gas-phase dissociative electron attachment e⁻ + NEtMe2 → NEtMe + CH3⁻, parent molecule: ethyldimethylamine by ωB97M-V//ωB97X-D3(BJ) (remark: not checked against measurements) => thermochemical threshold energy at 0 K 3.18 eV
gas-phase dissociative ionization e⁻ + SiI(OMe) → SiI⁺ + OCH3 + 2 e⁻ by CCSD(T)//ωB97X-D3(BJ) (remark: not checked against measurements) => thermochemical threshold energy at 0 K 11.86 eV
the gas-phase dissociative ionization e⁻ + SiH3(vinyl) → SiH2(vinyl)⁺ + H + 2 e⁻ by B2GP-PLYP-D3(BJ)//ωB97X-D3(BJ) (remark: not checked against measurements) => thermochemical threshold energy at 0 K 10.81 eV
the gas-phase dissociative ionization e⁻ + PdCl2(PMe3) → PdCl2 + PMe3⁺ + 2 e⁻ by B2GP-PLYP-D3(BJ)//ωB97X-D3(BJ) (remark: not checked against measurements) => thermochemical threshold energy at 0 K 11.19 eV
ionizing electron–SnF(OH)3 collision producing SnF(OH)2 + OH⁺ + 2e in the gas phase by ωB97M-V//ωB97X-D3(BJ) (remark: not checked against measurements) => thermochemical threshold energy at 0 K 16.66 eV
the gas-phase dissociative ionization e⁻ + Al(AsH3) → Al⁺ + AsH3 + 2 e⁻ by r²SCAN-D4//ωB97X-D3(BJ) (remark: not checked against measurements) => thermochemical threshold energy at 0 K 6.49 eV
As(OH)⁺ + H + 2e⁻ channel in electron ionization of gaseous AsH(OH) by B2GP-PLYP-D3(BJ)//ωB97X-D3(BJ) (remark: not checked against measurements) => thermochemical threshold energy at 0 K 11.09 eV
gas-phase ion-pair formation e⁻ + Ru(iPrCp)2 → Ru(iPrCp)⁺ + iPrCp⁻ + e⁻ by B2GP-PLYP-D3(BJ)//ωB97X-D3(BJ) (remark: not checked against measurements) => thermochemical threshold energy at 0 K 9.97 eV